| compound | symmetry | case | theory | remark | Ag 3d XPS chemical shift vs. Ag on the Zn site (q = -1) [eV] |
|---|---|---|---|---|---|
| wurtzite ZnO | P63mc | Ag on Zn's site next to Al on Zn's site, charge 0, atom: Ag with 4 O at 2.24 to 2.37 Å, part of the defect | PBEsol ΔSCF on r2SCAN geometries | such values missed their lab check, which had only other elements | 0.51 |